First-principles data

Ba2HfOS3 [Immm, No. 71] by TM -> electron effective mass 0.63 m_0
CrAl4 [I4/m, No. 87], (1 1 0) facet, 9.1 Å film by DFT (LDA) -> workfunction 4.21 eV
Li3MnO4 [Pmn2_1, No. 31] by DFT-HSE06 -> formation energy per atom -1.83 eV per atom
2H-ScCuO2 [P6_3/mmc, No. 194], Hg substitutional on Cu (Hg_Cu), 1 in 8 by RS-DDH -> calculated energy separation between the highest filled and lowest empty states 1.162 eV, net magnetic moment of the simulation cell (spin only) 1 μ_B, largest single-site spin moment (m_max) 0.145 μ_B